Simulation summary

Crystal & Case & Method & Remark & Result \\
\hline
amorphous SiO2 with a surface OH density of 4.1 nm⁻² & C atom (in C6H6N; bonded to H and 2 C; one of 5 alike) of the adsorbed product of the step OH* + aniline → NHPh* + H2O, coverage 0.69 per nm² & HSE06 ΔSCF on r²SCAN+rVV10 geometries & its lab check passed, but had no case like this; one small patch, and a learned potential made the glass; the surface is metastable, as it has a lower form; the product may have lower forms & C 1s XPS peak position on a binding-energy scale zeroed at the adsorbate-free surface's vacuum level and calibrated with one measured line 290.04 eV \\
adsorbate-free Mo(110) & C atom (bonded to H and 2 C, and to Mo of the surface; C-C 1.44 to 1.47 Å, C-surface Mo 2.46 Å) of intact adsorbed thiophene, coverage 0.89 per nm² & RPBE ΔSCF on r²SCAN+rVV10 geometries & its lab check passed, but had no case like this; at best metastable, as a reacted form is lower & C 1s binding energy (referenced to the Fermi level, calibrated to one measured line) 284.60 eV \\
hydroxylated α-Al2O3(0001) (15.3 bridging OH/nm²) & C atom (in C10H24MoN3; bonded to N and 3 C; one of 2 alike) of the adsorbed product of the step O-H* + Mo(NtBu)2(NMe2)2 → O-Mo(NtBu)2(NMe2)* + HNMe2, coverage 0.73 per nm² & PBEsol ΔSCF on r²SCAN+rVV10 geometries & its lab check passed, but had no case like this; the product may have lower forms & C 1s XPS peak position on a binding-energy scale zeroed at the adsorbate-free surface's vacuum level and calibrated with one measured line 290.59 eV \\
H-terminated Si0.5Ge0.5(100)-(2×1) (one H per dimer atom) & C atom (in C3H7O; bonded to 3 H and C; one of 2 alike) of reacted acetone (turned into C3H7O (with H from the slab, on Si)), coverage 0.82 per nm² & HSE06 ΔSCF on r²SCAN+rVV10 geometries & one random arrangement of the alloy; other products may be lower & C 1s XPS peak position on a binding-energy scale zeroed at the adsorbate-free surface's vacuum level and calibrated with one measured line 289.37 eV \\
Ru(0001)-(2×2) with 0.25 ML of O in hcp sites & C atom (in C3H7ClSi; bonded to 2 H, C and Si) of reacted Si(nPr)Cl3 (split into C3H7ClSi (on O and Ru) and 2 × Cl (on Ru)), coverage 0.99 per nm² & RPBE ΔSCF on r²SCAN+rVV10 geometries & its lab check passed, but had no case like this; other products may be lower & C 1s binding energy (referenced to the Fermi level, calibrated to one measured line) 283.75 eV \\
clean TiN(100) surface & C atom (in CO; bonded to O, and to Ti of the surface) of the adsorbed product of the step Ru(dmbd)(CO)3 → Ru(dmbd)(CO)2* + CO* (dmbd = 2,3-dimethylbutadiene), coverage 0.86 per nm² & PBEsol ΔSCF on r²SCAN+rVV10 geometries & its lab check passed, but had no case like this; the product may have lower forms & C 1s binding energy (referenced to the Fermi level, calibrated to one measured line) 285.92 eV \\
clean Si(100)-p(2×2) surface with asymmetric dimers & C atom (in C6H16NSi; bonded to H, 2 C and N; one of 2 alike) of reacted SiH3(NiPr2) (split into C6H16NSi (on Si) and H (on Si)), coverage 0.85 per nm² & r²SCAN ΔSCF on r²SCAN+rVV10 geometries & its lab check passed, but had no case like this; other products may be lower & C 1s XPS peak position on a binding-energy scale zeroed at the adsorbate-free surface's vacuum level and calibrated with one measured line 291.34 eV \\
bare MgO(100) & C atom (bonded to 3 H and Al, and to Mg of the surface) of intact adsorbed AlMe3, coverage 0.71 per nm² & HSE06 ΔSCF on r²SCAN+rVV10 geometries & its lab check passed, but had no case like this & C 1s XPS peak position on a binding-energy scale zeroed at the adsorbate-free surface's vacuum level and calibrated with one measured line 287.74 eV \\